Computed values

| Formula | Space group | Functional | Theoretical smallest direct gap [eV] |
|---|---|---|---|
| Ag2KP | P4/nmm | HSE | 1.23 |
| vacancy-ordered double perovskite Rb2SnBr6 | Fm-3m | HSE | 2.35 |
| AgRb2AsCl6 | Fm-3m | HSE | 3.22 |
| AuZnLiBr4 | Pc | r2SCAN+rVV10 | 3.45 |
| MoTiHg3O2F8 | P1 | HSE | 3.42 |
| ZnTl2GeSe4 | I-42m | HSE | 0.92 |
| CaV2O6 (calcium metavanadate) | C2/m | r2SCAN+rVV10 | 3.00 |
| wulfenite (lead molybdate) | I41/a | HSE | 3.76 |
| α-gallium arsenate | - | HSE | 5.49 |
| K2N3Cl | R-3m | HSE | 5.56 |
| Cd(OH)F | P212121 | HSE | 3.87 |
| Ba2SeCl2 | P-3m1 | HSE | 4.35 |